Simulation summary

Crystal	Symmetry	System	Method	Remark	E_surf [J/m^2]
terbium aluminum sulfide (Tb3AlS6)	#36	(1 1 0) surface plane	r2SCAN+rVV10	-	0.80
La-Rh-Pd compound La3Rh7Pd2	#166	(01-12) surface plane	r²SCAN	-	1.67
Fe-Ga compound Fe8Ga	#139	(1 0 1) surface plane	r²SCAN	-	2.26
Cd2Zn2TeS3	C2	(11-1) surface	r2SCAN+rVV10	-	0.53
Fe-Ga compound Fe5Ga3	#65	(2 2 1) surface plane	r²SCAN	-	1.52
CuLaOS	#129	(1 0 2) surface plane	r²SCAN	-	0.65
spinel Hf3N4	-	(1 0 0) surface plane	r²SCAN	-	1.35
zinc hafnium oxide (Zn2HfO4)	#91	(1 0 0) surface plane	r²SCAN	-	0.98
strontium platinum arsenide (Sr2PtAs2)	#12	(1 1 2) surface plane	r²SCAN	-	0.62
bcc SF6	-	(1 1 1) surface plane	r2SCAN+rVV10	-	0.08
Zr-Au compound Zr5Au3	#123	(2 1 4) surface plane	r²SCAN	perhaps lowered by a distortion	1.65
Th2Pd	I4/mcm	(001) surface	r²SCAN	-	1.29
La2B4O9	#2	(1 0 -1) surface plane	r2SCAN+rVV10	-	0.97
Mg-Zr-Ga compound MgZr2Ga2	#127	(2 0 1) surface plane	r²SCAN	-	1.70
scandium thallium carbide (Sc2TlC)	#194	(10-10) surface plane	r2SCAN+rVV10	-	1.39
Y2PbSi2Se8	#9	(1 1 -1) surface plane	r2SCAN+rVV10	-	0.41
Pd-Cd-In compound Pd5Cd2In	#139	(1 1 2) surface plane	r2SCAN+rVV10	perhaps lowered by a distortion	1.65
PbB4O7	#31	(0 1 1) surface plane	r²SCAN	-	0.93
double perovskite NbInSr2O6	#14	(1 1 0) surface plane	r²SCAN	-	1.23
yttrium selenide (Y2Se3)	#70	(0 0 1) surface plane	r2SCAN+rVV10	-	0.65
Cr5SiB2	I4/mcm	(103) surface	r²SCAN	-	2.68
copper titanium telluride (Cu3TiTe4)	#215	(1 1 1) surface plane	r²SCAN	-	0.46
potassium copper tantalum selenide (K2CuTaSe4)	#70	(0 0 1) surface plane	r2SCAN+rVV10	-	0.19
holmium osmium oxide (Ho3OsO7)	#20	(0 1 1) surface plane	r²SCAN	-	1.12